tetragonal Hf3ZrC2N2 (P4mm), same cell size and shape as Hf3TiC2N2 by r2SCAN -> mean distance to the nearest neighbour 2.225 Å, mean distance from the Zr site to its 6 nearest neighbours 2.260 Å
monoclinic BaTeF6 (C2/m), same cell size and shape as SrTeF6 by PBEsol -> mean distance to the nearest neighbour 2.132 Å, mean distance from the Ba site to its 6 nearest neighbours 2.554 Å
ZnN6 (P21/c), +1.5% biaxial strain in the (100) plane, other dimensions held by r2SCAN+D3(BJ) -> mean distance to the nearest neighbour 1.279 Å, shortest distance from Zn to its first shell of neighbours 1.981 Å, longest distance from Zn to its first shell of neighbours 2.036 Å
A15 V3Al, +1.5% strain along the [110] axis, no transverse cell relaxation by PBEsol -> mean distance to the nearest neighbour 2.427 Å, shortest distance from V to its first shell of neighbours 2.345 Å, longest distance from V to its first shell of neighbours 2.987 Å
cubic Au2S (aurous sulfide) (Pn-3m), +1.6% strain along the [111] axis, no transverse cell relaxation by HSE06 -> mean distance to the nearest neighbour 2.309 Å, shortest distance from S to its first shell of neighbours 2.308 Å, longest distance from S to its first shell of neighbours 2.312 Å
cubic Lu4NO3 (Pm-3m), same cell size and shape as Sc4NO3 by r2SCAN -> mean distance to the nearest neighbour 2.227 Å, mean distance from the Lu site to its 6 nearest neighbours 2.227 Å
Ta2NbSi (Ama2), +1% biaxial strain in the (010) plane, other dimensions held by r2SCAN -> mean distance to the nearest neighbour 2.617 Å, shortest distance from Nb to its first shell of neighbours 2.510 Å, longest distance from Nb to its first shell of neighbours 3.182 Å
monoclinic Ba2LaSbO6 (C2/m), same cell size and shape as Ba2LaBiO6 by r2SCAN -> mean distance to the nearest neighbour 2.229 Å, mean distance from the Sb site to its 6 nearest neighbours 2.025 Å
orthorhombic V5Mg (Cmmm), same cell size and shape as V5Al by r2SCAN -> mean distance to the nearest neighbour 2.480 Å, mean distance from the Mg site to its 14 nearest neighbours 2.818 Å
monoclinic PrAlSe2 (Pm), same cell size and shape as PrGaSe2 by PBEsol -> mean distance to the nearest neighbour 2.621 Å, mean distance from the Al site to its 3 nearest neighbours 2.567 Å
trigonal InGaSe2 (P3m1), under +3% shear between [11-20] and [0001] by HSE06+D3 -> mean distance to the nearest neighbour 2.552 Å, shortest distance from In to its first shell of neighbours 2.605 Å, longest distance from In to its first shell of neighbours 2.622 Å
B3 beryllium telluride, under +1.12% shear between [110] and [001] by r2SCAN -> mean distance to the nearest neighbour 2.445 Å, shortest distance from Te to its first shell of neighbours 2.445 Å, longest distance from Te to its first shell of neighbours 2.459 Å
rhombohedral LaAuSeTe (R-3m), same cell size and shape as LaAgSeTe by r2SCAN -> mean distance to the nearest neighbour 2.860 Å, mean distance from the Au site to its 4 nearest neighbours 2.857 Å
hexagonal MoAs (molybdenum monoarsenide) (P-6m2), same cell size and shape as MoP by r2SCAN -> mean distance to the nearest neighbour 2.454 Å, mean distance from the As site to its 6 nearest neighbours 2.454 Å
Zr2C (P-3m1), on the lattice of Ta2C by r2SCAN -> mean distance to the nearest neighbour 2.200 Å, mean distance from the Zr site to its 3 nearest neighbours 2.200 Å
monoclinic Sn2Si3Ge3 (Pm), +2% strain along the [001] axis, no transverse cell relaxation by r2SCAN -> mean distance to the nearest neighbour 2.466 Å, shortest distance from Ge to its first shell of neighbours 2.410 Å, longest distance from Ge to its first shell of neighbours 2.670 Å